{"compound": "underdense amorphous InGaZnO4 of density 4.75 g/cm³", "system": "O atom (bonded to 4 Zn; 2.58 Å from the defect) at an O vacancy holding two H (charge 0; as two H on metals; the missing O was bonded to 2 In and 1 Zn; nearest metals In at 2.1 Å, In at 2.5 Å, Zn at 2.5 Å, Zn at 2.6 Å and Zn at 3.7 Å)", "method": "LAK on r²SCAN geometries", "remark": "such values missed their lab check; a learned potential made the glass", "quadrupole coupling C_Q of ¹⁷O [MHz]": 1.87}
{"compound": "amorphous SiO2 with 4.1 OH per nm²", "system": "reaction OH* + AcOH → OAc* + H2O (AcOH = acetic acid), 1.45 nm² cell, gas at 10 Pa", "method": "transition-state theory on optB88-vdW//r²SCAN+rVV10", "remark": "r2SCAN+rVV10 missed its lab check on sticking probabilities; one patch of a glass that a learned potential made; the slab has a lower form", "log10 of the net rate per site in s⁻¹, ignoring competing reactions (150 °C)": -0.9, "log10 of the net rate per site in s⁻¹, ignoring competing reactions (250 °C)": -0.9, "log10 of the net rate per site in s⁻¹, ignoring competing reactions (350 °C)": -0.9, "log10 of the net rate per site in s⁻¹, ignoring competing reactions (450 °C)": -1.0}
{"compound": "tetragonal HfO2 (P42/nmc)", "system": "clamped to the polar phase's (111) plane at 0% biaxial strain, in its own lowest orientation", "method": "HSE06 on r²SCAN+rVV10 geometries", "remark": "the same calculation in r2SCAN+rVV10 missed its lab check", "energy relative to the polar Pca21 film [meV per formula unit]": 77.7}